{"compound": "AuNi", "space_group": "C2/m, #12", "system": "(001) slab, 12.9 Å thick layer", "method": "PBEsol", "work function [eV]": 5.27}
{"compound": "ordered In0.5GaAl0.5O3", "space_group": "Cm, #8", "system": "zinc incorporated on the gallium sublattice (4-fold site), 1/8 substitution", "method": "r2SCAN", "net spin moment of the cell [μB]": 1, "largest spin moment on one atom [μB]": 0.256}
{"compound": "Ni4Pd2Fe", "space_group": "C2/m, #12", "method": "r2SCAN", "density of states within about 0.2 eV of the Fermi level [states/eV per atom]": 1.024, "spin polarisation near the Fermi level [%]": -73.74, "largest spin moment on one atom [μB]": 3.184}
{"compound": "BiSbSe2Te", "space_group": "R3m", "system": "sheet, 1 layer", "method": "PBE+D3(BJ)", "calculated band gap [eV]": 0.91, "observed": "bulk BiSbSe2Te (phase not stated): band gap = 0.3 eV (single crystal, approximate, bulk gap of topological insulator)"}
{"compound": "Si2Ge3C3", "space_group": "R3m, #160", "method": "revPBE", "volume [Å³ per atom]": 14.2}
{"compound": "cubic CoZrF6", "space_group": "Fm-3m", "method": "r2SCAN", "remark": "doubtful: the cells may be in different spin or electronic states, so their differences needn't come from the stated change", "density of states within about 0.4 eV of the Fermi level [states/eV per atom]": 0.516}
{"compound": "zinc-blende ZnS", "space_group": "F-43m", "system": "(110) surface, 5.8 Å film", "method": "LDA", "remark": "doubtful: it includes the strain energy of another functional's geometry", "surface energy [J/m²]": 0.66}
{"compound": "Ga3PAs2", "space_group": "P6_3mc, #186", "system": "(10-10) slab, 10.2 Å thick layer", "method": "r2SCAN+D3(BJ)", "ionization potential [eV]": 5.18}
{"compound": "LaYO3 (lanthanum yttriate)", "space_group": "P2_1/m, #11", "method": "LDA", "energy of formation [eV per atom]": -3.83}
{"compound": "elemental silicon-I", "system": "(111) slab, 12.6 Å thick hydrogen-passivated film", "method": "PBEsol", "remark": "doubtful: it includes the strain energy of another functional's geometry", "surface energy relative to the bulk and H2 molecules [J/m²]": 0.148}
{"compound": "Y2GeSiO7", "space_group": "Cm, #8", "system": "fluorine incorporated on the oxygen sublattice (site 5 of 5), 1/21 substitution", "method": "SevenNet-l3i5+D3(BJ) (machine-learned potential)", "substitution energy [eV]": 0.97}
{"compound": "CaFCl", "space_group": "P3m1, #156", "system": "atomically thin sheet, layer number N = 1", "method": "rVV10", "hole mass (harmonic mean over directions) [m_e]": 1.459}